First-principles data

gaseous CF2ClCF2Cl⁻, doublet, much stretched, anion of: 1,2-dichlorotetrafluoroethane / ωB97X-D3(BJ) / d_min(C–Cl): 1.849 Å / d_min(C–F): 1.337 Å / R_C–C: 1.496 Å
gaseous CCl3Br⁺, doublet, in loosely held pieces, cation of: bromotrichloromethane / ωB97X-D3(BJ) / d_min(C–Cl): 1.639 Å / C–Br distance: 3.463 Å